Simulation summary

With PET-OMat-S (machine-learned potential), we obtain for Sn3Sb2 (Pn-3m) a V/N of 36 A^3/atom.